{"formula": "CaMgSb", "sg": "I4/mmm", "case": "(100) facet, 8.8 Å slab", "xc": "LDA", "remark": "doubtful: it includes the strain energy of another functional's geometry", "specific surface energy [J m⁻²]": 1.00}
{"formula": "PtGe2", "sg": "Pnnm", "case": "(110) facet, 8.5 Å slab", "xc": "r²SCAN+SOC", "remark": "doubtful: it includes the strain energy of another functional's geometry", "specific surface energy [J m⁻²]": 1.10}
{"formula": "VN", "sg": "I41md", "case": "(110) surface, 7.5 Å film", "xc": "LDA", "remark": "doubtful: it includes the strain energy of another functional's geometry", "specific surface energy [J m⁻²]": 3.81}
{"formula": "BaAgVTe3", "sg": "P21/m", "case": "(010) facet, 8.5 Å slab", "xc": "HISS", "remark": "doubtful: it includes the strain energy of another functional's geometry", "specific surface energy [J m⁻²]": 0.47}
{"formula": "CaMg5Cu2", "sg": "Immm", "case": "(010) facet, 8.2 Å slab", "xc": "PET-MAD-S 1.6 (machine-learned potential)", "specific surface energy [J m⁻²]": 0.78}
{"formula": "ZrV3C4", "sg": "R-3m", "case": "(11-20) facet, 7.5 Å slab", "xc": "r2SCAN", "specific surface energy [J m⁻²]": 2.91}
{"formula": "LiBaGaP2", "sg": "C2/m", "case": "(100) facet, 5.4 Å slab", "xc": "PBEsol", "specific surface energy [J m⁻²]": 0.92}
{"formula": "Au2Zn2In", "sg": "P4/mbm", "case": "(100) surface, 3.9 Å film", "xc": "PBEsol", "specific surface energy [J m⁻²]": 0.97}
{"formula": "CaZrO3", "sg": "Cmcm", "case": "(010) facet, 15.5 Å slab", "xc": "PBEsol", "specific surface energy [J m⁻²]": 1.58}
{"formula": "CaLaYAg", "sg": "P4mm", "case": "(110) surface, 10.2 Å film", "xc": "PBEsol", "specific surface energy [J m⁻²]": 0.80}
{"formula": "MgRh4Zn3", "sg": "R-3m", "case": "(11-20) surface, 8.5 Å film", "xc": "PET-MAD-S 1.6 (machine-learned potential)", "specific surface energy [J m⁻²]": 1.79}
{"formula": "hexagonal YH3O3", "sg": "P63/m", "case": "(0001) surface, 8.7 Å film", "xc": "vdW-DF-cx", "remark": "doubtful: it includes the strain energy of another functional's geometry", "specific surface energy [J m⁻²]": 0.95}
{"formula": "VPt8", "sg": "I4/mmm", "case": "(110) facet, 5.9 Å slab", "xc": "r2SCAN", "specific surface energy [J m⁻²]": 1.87}
{"formula": "CdHgSe2", "sg": "Cm", "case": "(010) surface, 6.5 Å film", "xc": "SevenNet-0 (machine-learned potential)", "specific surface energy [J m⁻²]": 0.21}
{"formula": "CaAl4", "sg": "I4/mmm", "case": "(100) facet, 10.7 Å slab", "xc": "PBEsol+D4", "specific surface energy [J m⁻²]": 1.02}
{"formula": "CsBr3", "sg": "R-3m", "case": "(11-20) facet, 16.0 Å slab", "xc": "LDA", "remark": "doubtful: it includes the strain energy of another functional's geometry", "specific surface energy [J m⁻²]": 0.15}